{"compound": "gaseous Al(N(CH3)2)(CH3)2", "system": "10 Pa in 100 Pa of N2", "method": "unimolecular rate theory on ωB97M-V//PBE0-D3(BJ)", "remark": "this method missed its lab check on main-group rates", "log₁₀ of the overall single-step unimolecular decomposition rate (s⁻¹) at 100 °C": -10.1, "log₁₀ of the overall single-step unimolecular decomposition rate (s⁻¹) at 200 °C": -5.1, "log₁₀ of the overall single-step unimolecular decomposition rate (s⁻¹) at 300 °C": -1.9, "log₁₀ of the overall single-step unimolecular decomposition rate (s⁻¹) at 400 °C": 0.4, "temperature at which the total single-step unimolecular decomposition rate constant reaches 0.01 s⁻¹ [°C]": 295}
{"compound": "bond-breaking step that turns adsorbed Ir(CH2CHCH2)3 into adsorbed Ir(CH2CHCH2)2(CH2CHCH) plus hydrogen adatom on Al/Ir-terminated IrAl(110)", "method": "RPBE//rev-vdW-DF2", "remark": "this method puts whole depositions too far uphill", "reaction energy with each species adsorbed separately [eV]": -1.51}
{"compound": "reaction Ru(Me-amd)2(CO)2* → Ru(Me-amd)(CO)2* + Me-amd* on Al-terminated RuAl(100)", "system": "Me-amd: N,N'-dimethylacetamidinate", "method": "RPBE//rev-vdW-DF2", "remark": "the saddle is mainly another motion than the bond's breaking", "activation energy from the adsorbed reactant [eV]": 0.79, "energy of the activated complex relative to the reactant in the gas phase [eV]": 0.72}
{"compound": "the gas-phase dissociative electron attachment e⁻ + CrO2Me2 → CrO2Me⁻ + CH3", "method": "B2GP-PLYP-D3(BJ)//ωB97X-D3(BJ)", "remark": "not checked against measurements; the double hybrid and the other functionals disagree", "thermodynamic threshold (T = 0 K) [eV]": 0.76}
{"compound": "amorphous InGaZnO_x (In/Ga/Zn molar ratio 2/1/3)", "system": "O atom (neighbours Zn at 1.96 Å (which has 3 O), Zn at 1.97 Å (4 O), In at 2.20 Å (4 O); 2.6 Å from the defect) at an O vacancy (charge +1; the missing O was bonded to 1 In and 2 Zn; nearest metals Zn at 1.6 Å, In at 2.0 Å, Zn at 2.5 Å, Zn at 3.3 Å and Zn at 3.4 Å)", "method": "LAK on r2SCAN geometries", "remark": "a learned potential made the glass; the structure isn't a minimum in HSE06; it may ionize in a larger cell; this form is never the stable one in HSE06", "atomic s spin population ρs in the PAW sphere [electrons]": 0.013, "p-orbital spin population in the atom's PAW sphere [electrons]": 0.115}
{"compound": "amorphous HfO2 with an initial OH coverage of 6.7 nm⁻², after substitution of 6.7 OH/nm² by Br", "system": "reaction OH(surface) + HBr(g) → Br(surface) + H2O(g), lateral cell area of 1.20 nm²", "method": "RPBE//r2SCAN+rVV10", "remark": "not checked against measurements; a rebuilt layer, which a real surface needn't reach; one patch of a glass that a learned potential made", "cumulative average reaction energy up to this coverage, starting from zero [eV]": -0.07, "interval-averaged reaction energy (coverage from 5.0/nm² to the current coverage) [eV]": 0.31}
{"compound": "YAu2Si2", "space_group": "I4/mmm", "system": "r2SCAN structure", "method": "DFT (PBEsol)", "Sharvin conductance per unit area through the (001) plane [×10¹⁵ S/m²]": 0.458, "Sharvin conductance per unit area through the (100) plane [×10¹⁵ S/m²]": 0.432, "Sharvin conductance per unit area through the (110) plane [×10¹⁵ S/m²]": 0.429, "Sharvin conductance per unit area through the (101) plane [×10¹⁵ S/m²]": 0.446, "Sharvin conductance per unit area through the (111) plane [×10¹⁵ S/m²]": 0.434}
{"compound": "hydrogenated a-SiCN containing 39 atom % H (Si36N22C28H54 supercell)", "system": "reaction Si-C + H2O → Si-OH + H-C of one molecule with one Si-C bond, avg. over 3 typical bond sites", "method": "r2SCAN+rVV10", "remark": "barely checked against measurements; the glass is a bond-switching model; probably about 0.2 eV too low, to judge by coupled cluster on molecules", "E(TS) − E(free molecule) − E(empty glass) [eV]": 2.27, "activation barrier ΔE‡ referenced to the molecule's most stable precursor state at the bond [eV]": 2.65}